Within PBEsol, ZrO₂, tetragonal, S.G. P42/nmc, cation sites 12.5% Gd and 12.5% Ta (0 GPa, Zr₂₄Gd₄Ta₄O₆₄ quasirandom supercell, single configuration) (remark: the same calculation in r2SCAN+rVV10 missed its lab check) is found to have an E − E_Pca2_1 of -16.0 meV per formula unit.

4H-SiC(0001), with one H on each top Si atom, after adsorbing 24.4 O per nm² (0.98 nm² cell) was studied in r2SCAN+rVV10 (remark: a rebuilt layer, which a real surface needn't reach; from a provisional projection; on the hexagonally stacked one of this polytype's two terraces), where its average Si-C back-bond ICOHP before surface modification (bonds that stay intact, surface Si that receives 1 added O) equals -7.13 eV and its ⟨ICOHP⟩ of intact Si–C backbonds, after modification, surface Si with 1 added O equals -7.25 eV.

Within r2SCAN+rVV10, AlCl3 adsorbed on zinc-blende ZnS(110), with one H2S for each top Zn, a third of them split into SH and H (non-dissociative adsorption, θ = 0.82 nm⁻²) is found to have a total Bader charge summed over the adsorbate atoms, net of nuclear charge of -0.02 e and an adsorption-induced vacuum level shift of 0.84 eV.

A Zn atom (bonded to 4 O; 3.07 Å from the defect) at an O vacancy holding one H (charge -1; as H on metal; the missing O was bonded to 3 In and 1 Zn; nearest metals Ga at 1.7 Å, In at 1.7 Å, In at 2.5 Å, In at 2.9 Å and Zn at 3.2 Å) in amorphous In-Ga-Zn oxide (In:Ga:Zn = 4:1:1) was studied in r²SCAN (remark: not checked against measurements; a learned potential made the glass; metals trap two of the electrons, and in HSE06 such forms are almost never as stable as charge +1; without the cell's charged background, about 0.2 eV higher per unit of positive charge; with the core hole its sign may differ), where its Zn 1s binding energy shift without final-state effects, relative to the Zn average in the defect-free film equals -0.10 eV and its change in the atom's initial-state Zn 1s binding energy on introducing the defect equals -0.04 eV.